HSE03 predicts that ZrTa2Nb3 (P4/mmm) has a DOS near EF (about ±0.2 eV) of 1.316 states/eV per atom.
DFT-LDA gives ScTiCu4SiAl (P4/mmm) a DOS near EF (about ±0.2 eV) of 0.354 states/eV per atom.
LDA (VWN) predicts that Ti5WCu2 (I4/mmm) has a DOS near EF (about ±0.2 eV) of 1.361 states/eV per atom.
DFT (PBEsol) gives Ca2CuIn (P4/mmm) (fixed Ca2AgIn cell) a DOS near EF (about ±0.2 eV) of 0.709 states/eV per atom, a direction-averaged ωp of 5.405 eV, an ωp (basal plane) of 5.732 eV, a c-axis Drude plasma frequency of 4.685 eV, a directionally averaged resistivity–mean free path product of 12.03 10⁻¹⁶ Ω m² and a resistivity–mean free path product in the basal plane of 11.76 10⁻¹⁶ Ω m².
HSE06 hybrid DFT gives Cu5Sn (R32) (on the lattice of Cu5Ge) a DOS near EF (about ±0.2 eV) of 0.200 states/eV per atom.
DFT-LDA gives SrPt2In2 (I4/mmm) a DOS near EF (about ±0.2 eV) of 0.499 states/eV per atom.
DFT (PBEsol) gives HfZrSe3Te (P3m1) (-0.75% uniaxial strain along [1-100]) a DOS near EF (about ±0.2 eV) of 0.197 states/eV per atom.
HSE06 hybrid DFT predicts that HfIrCo4 (F-43m) (remark: doubtful: the k-mesh, or the interpolation on it, may be too coarse) has a DOS near EF (about ±0.2 eV) of 0.587 states/eV per atom and a spin polarisation near the Fermi level of -9.65 %.
HSE06 hybrid DFT gives Hf3C2 (P-3m1) a DOS near EF (about ±0.2 eV) of 0.469 states/eV per atom.
BLYP predicts that TiMoCN (I-4m2) (on the lattice of TiNbCN) has a DOS near EF (about ±0.2 eV) of 0.640 states/eV per atom.
TM gives CrNi4 (I4/m) (fixed WNi4 cell) a DOS near EF (about ±0.2 eV) of 1.399 states/eV per atom.
r2SCAN meta-GGA gives Sn2CSi (P-6m2) a DOS near EF (about ±0.2 eV) of 0.128 states/eV per atom.
HSE06 hybrid DFT gives ordered Y2In0.5Al0.5 (P-6m2) a DOS near EF (about ±0.2 eV) of 0.986 states/eV per atom, a Hill shear modulus of 26.08 GPa, an E_VRH of 67.91 GPa, a single-crystal elastic constant C11 of 89.65 GPa, a single-crystal elastic constant C12 of 63.06 GPa and a single-crystal elastic constant C13 of 27.84 GPa.
HSE06 hybrid DFT gives GdIr (P6_3/mmc) a DOS near EF (about ±0.2 eV) of 0.335 states/eV per atom, a spin polarisation near the Fermi level of 29.84 % and a maximum local spin moment of 7.069 μ_B.
HSE12 predicts that ordered Mg3Al0.5In0.5 (P4/mmm) has a DOS near EF (about ±0.2 eV) of 0.336 states/eV per atom.
DFT (PBEsol) predicts that ScCdNi4 (F-43m) (uniaxial strain ∥ [001]: +1%) has a DOS near EF (about ±0.2 eV) of 0.692 states/eV per atom, a strain energy of 0.695 meV/atom and an axial stress under uniaxial loading (tensile positive) of 1.705 GPa.